Within SOGGA, HfN2V (I41/amd) (remark: not the ground state) is found to have a density of states within about 0.2 eV of the Fermi level of 0.699 states/eV per atom, a spin polarisation near the Fermi level of 36.06 % and a largest spin moment on one atom of 0.733 μB.

Al4TaY (F-43m) (in the ScTaAl4 lattice) was studied in rev-vdW-DF2, where its density of states within about 0.2 eV of the Fermi level equals 0.304 states/eV per atom.

Within rev-vdW-DF2, C4HfMoSi2 (P3m1) ((0001) plane strained biaxially by +2%, remaining dimensions unchanged) (remark: doubtful: the average over energy may be far from the value at the Fermi level itself, and can even change the other way) is found to have a density of states within about 0.2 eV of the Fermi level of 0.343 states/eV per atom.

Within r2SCAN meta-GGA, CrTa3 (P4/mmm) (+1% (100) biaxial strain) is found to have a density of states within about 0.2 eV of the Fermi level of 1.183 states/eV per atom, a mean Fermi velocity of 4.275 10⁵ m/s, an energy relative to the unstrained cell of 1.775 meV/atom and a mean in-plane stress, positive in tension of 2.075 GPa.

Ir2MgSn2 (P-3m1) (+0.75% (11-20) biaxial strain) was studied in HSE06 hybrid DFT, where its density of states within about 0.2 eV of the Fermi level equals 0.316 states/eV per atom, its energy relative to the unstrained cell equals 1.744 meV/atom and its mean in-plane stress, positive in tension equals 1.908 GPa.

Within HSE06 hybrid DFT, AuGaMg6 (I4/mmm) is found to have a density of states within about 0.2 eV of the Fermi level of 0.307 states/eV per atom.

Within WC, Ni2RhTi3 (P4/mmm) is found to have a density of states within about 0.2 eV of the Fermi level of 1.256 states/eV per atom.

Within DFT (PBEsol), HfPdPtZn (F-43m) (in the MgHfPtPd lattice) is found to have a density of states within about 0.2 eV of the Fermi level of 0.518 states/eV per atom, a mean Fermi velocity of 5.807 10⁵ m/s, a Drude plasma energy (mean over directions) of 5.426 eV and a resistivity times mean free path, ρλ (mean over directions) of 10.34 10⁻¹⁶ Ω m².

VNbC2 (P-6m2) was studied in HSE06 hybrid DFT, where its density of states within about 0.2 eV of the Fermi level equals 0.459 states/eV per atom and its mean Fermi velocity equals 5.436 10⁵ m/s.

GaNi2Pt (I-4m2) was studied in LDA (VWN), where its density of states within about 0.2 eV of the Fermi level equals 1.258 states/eV per atom, its mean Fermi velocity equals 2.177 10⁵ m/s and its largest spin moment on one atom equals 0.000 μB.

BaHHgSb (P4/nmm) was studied in mBEEF, where its density of states within about 0.2 eV of the Fermi level equals 0.208 states/eV per atom.

Ni5Ta (P-62m) was studied in vdW-DF-cx, where its density of states within about 0.2 eV of the Fermi level equals 0.785 states/eV per atom.

C3V2W (Amm2) was studied in r2SCAN+rVV10, where its density of states within about 0.2 eV of the Fermi level equals 0.478 states/eV per atom, its spin polarisation near the Fermi level equals -27.60 % and its largest spin moment on one atom equals 0.628 μB.

Within rVV10, SnVS3Se (P3m1) is found to have a density of states within about 0.2 eV of the Fermi level of 0.596 states/eV per atom, a spin polarisation near the Fermi level of -33.68 % and a largest spin moment on one atom of 0.610 μB.

Cu2LaZn2 (I4/mmm) was studied in DFT-LDA, where its density of states within about 0.2 eV of the Fermi level equals 0.679 states/eV per atom.

Within WC, GaHf2Sb3 (P-4m2) (under 1.5 GPa) is found to have a density of states within about 0.2 eV of the Fermi level of 0.366 states/eV per atom.